{"formula": "Au2SnSb2", "sg": "R-3m, rhombohedral", "case": "-1.5% biaxial strain in the (0001) plane", "xc": "PBEsol", "calculated VBM–CBM gap [eV]": 0.00}
{"formula": "FeCo2B4", "sg": "Immm, orthorhombic", "xc": "PBEsol", "calculated VBM–CBM gap [eV]": 0.00}
{"formula": "C3H6MoN2O6", "sg": "P2_1/m, monoclinic", "case": "at 3 GPa", "xc": "DD-RSH-CAM", "calculated E_g^dir [eV]": 5.561}
{"formula": "HgZn3Se4", "sg": "P-4m2, tetragonal", "xc": "r²SCAN", "c13 [GPa]": 51.48, "c33 [GPa]": 83.91, "c44 [GPa]": 33.06, "Voigt-Reuss-Hill Poisson ratio ν_VRH": 0.323, "longitudinal wave speed c_L in a polycrystal [km/s]": 3.928, "isotropic aggregate V_S [km/s]": 2.009}